When monoclinic CoRu3W [No. 8] (uniaxial strain ε = +0.5% along [001]) is calculated with r2SCAN, the atomic volume is 13 Å³ per atom.
When Cu3Ge [I4/mmm] is calculated with r2SCAN, the atomic volume is 12 Å³ per atom.
When Ba2CuAg3O4 [C2/m] (+1.2% biaxial strain in the (001) plane) is calculated with PBEsol, the atomic volume is 18 Å³ per atom.
When orthorhombic Fe2MnNi4 [No. 44] is calculated with r2SCAN (remark: doubtful: it relaxed to a cell whose proportions differ from the given one's by over 8%), the atomic volume is 11 Å³ per atom.